r2SCAN + one-dimensional multiphonon theory with HSE06 coupling run on m-hafnium oxide, Na substituting for Hf, net spin 0 μB at charge -1 and 1 μB at charge -2 (remark: one charge is never the lowest (negative U); one vibration describes it poorly; from an extrapolated curve; such values missed their lab check badly, and real capture can be far faster) finished: direct multiphonon capture cross-section at 300 K (electron capture at charge -1) = 4.9e-17 cm²
HSE06 + one-dimensional multiphonon theory run on beta-silicon nitride, complex formed by the H interstitial and B substituting for Si, net spin 0 μB at charge 0 and 1 μB at charge -1, in a metastable form at charge -1 (remark: it has rearranged away from the named sites; one charge is never the lowest (negative U); one vibration describes it poorly; from an extrapolated curve; such values missed their lab check badly, and real capture can be far faster) finished: direct multiphonon capture cross-section at 300 K (electron capture at charge 0) = 1.6e-18 cm², direct multiphonon capture cross-section at 150 K (electron capture at charge 0) = 2.4e-20 cm², direct multiphonon capture cross-section at 450 K (electron capture at charge 0) = 2e-17 cm², direct multiphonon capture coefficient at 300 K (electron capture at charge 0) = 2.3e-11 cm³/s, activation energy of the capture cross-section near 300 K (electron capture at charge 0) = 0.19 eV
HSE06 + one-dimensional multiphonon theory run on wurtzite GaN [P63mc], F on N's site next to a vacancy of Ga, net spin 1 μB at charge 0 and 0 μB at charge -1 (remark: other routes probably dominate; depends on where the coupling is taken; such values missed their lab check badly, and real capture can be far faster) finished: direct multiphonon capture cross-section at 300 K (electron capture at charge 0) = 3.1e-23 cm², direct multiphonon capture cross-section at 150 K (electron capture at charge 0) = 8.9e-24 cm², direct multiphonon capture cross-section at 450 K (electron capture at charge 0) = 1.2e-22 cm², direct multiphonon capture coefficient at 300 K (electron capture at charge 0) = 8e-16 cm³/s, activation energy of the capture cross-section near 300 K (electron capture at charge 0) = 0.07 eV